crystal & symmetry & theory & average volume per atom [Å³/atom] \\
\hline
Ag$_{2}$CdSiSeTe$_{3}$ & Cm & PBEsol & 29.0 \\
MnOsSi$_{4}$ & P4/mmm & PBEsol & 13.6 \\